Simulation summary

vdW-DF2 run on F2 adsorbed on Ir(111), with a quarter layer of O in fcc hollows (2×2), coverage 0.98 per nm², reacted: split into 2 × F (on Ir), 1 F-F bond opened finished: shortest F_ads–Ir_surf bond distance = 2.00 angstrom